{"compound": "amorphous InGaZnO4 of low density (5.53 g/cm³)", "system": "Ga atom (bonded to 4 O; 2.49 Å from the defect) at interstitial H (charge +1; as a hydroxyl; nearest metals Ga at 2.4 Å, Ga at 2.5 Å, In at 2.7 Å, Ga at 2.8 Å and In at 3.5 Å)", "method": "HSE06 on r2SCAN geometries", "remark": "such values missed their lab check; a learned potential made the glass", "⁷¹Ga quadrupole coupling constant (C_Q) [MHz]": -23.7}